DFT results

compound & space group & case & theory & remark & result \\
\hline
monoclinic HfO2 & P21/c & Ir on Hf's site, charge +2, spin 3/2, about C1 symmetry, nucleus: O with 1 Ir at 1.86 Å and 2 Hf at 2.17 to 2.23 Å, 1.86 Å from the atom with the most spin & r2SCAN on HSE06 geometries & the ground state is unsure & ¹⁷O quadrupolar coupling constant CQ -5.10 MHz; N↑ − N↓ in the atom's Voronoi cell 0.293 electrons \\
monoclinic ZrO2 & - & Nb at the Zr position (NbZr), charge 0, spin 1/2, about C1 symmetry, nucleus: O with 1 Nb at 2.05 Å and 2 Zr at 2.05 to 2.17 Å, 2.05 Å from the atom with the most spin & r2SCAN on HSE06 geometries & - & ¹⁷O quadrupolar coupling constant CQ -1.25 MHz; N↑ − N↓ in the atom's Voronoi cell 0.028 electrons \\
ordered Hf0.5Zr0.5O2 & Pc & Mg–Ta defect pair (MgHf–TaHf), polar orthorhombic phase, Hf and Zr in alternate (001) planes, charge -2, spin 1/2, about C1 symmetry, nucleus: O with 1 Ta at 2.01 Å and 2 Zr at 2.07 to 2.15 Å, 2.01 Å from the atom with the most spin & PBEsol on HSE06 geometries & the sign means little, as η is near 1 & ¹⁷O quadrupolar coupling constant CQ 1.16 MHz \\
α-Al2O3 & R-3c & Cr on Al's site, charge +2, spin 1/2, about C1 symmetry, nucleus: O with 1 Cr at 1.78 Å and 3 Al at 1.92 to 2.16 Å, 1.78 Å from the atom with the most spin & r2SCAN on HSE06 geometries & - & ¹⁷O quadrupolar coupling constant CQ -2.99 MHz; N↑ − N↓ in the atom's Voronoi cell -0.006 electrons \\